At the r2SCAN+rVV10 level, a free-standing (101) film of 8 cation layers cut from polar orthorhombic (Pca21) Hf0.5Zr0.5O2 (polar axis c, Hf and Zr in alternate planes, with 1 × (O replaced by N on the positive face and H⁺ added on the negative face) per 37 Å² cell) (remark: not checked against measurements) shows an ECN of cation layer 7 from the P+ surface of 6.5 and an ECN of cation layer 8 from the P+ surface of 5.0.
At the r2SCAN+rVV10 level, an unsupported (101) nanosheet comprising 12 cationic layers of orthorhombic Pca21-ZrO2 (polar axis along c, 1×2 supercell, 1 O²⁻ transferred from the negative to the positive surface per 74 Å²) (remark: not checked against measurements) shows an ECN of cation layer 7 from the P+ surface of 6.8, an ECN of cation layer 8 from the P+ surface of 6.7, an ECN of cation layer 9 from the P+ surface of 6.8, an ECN of cation layer 10 from the P+ surface of 6.7, an ECN of cation layer 11 from the P+ surface of 6.2 and an ECN of cation layer 12 from the P+ surface of 5.0.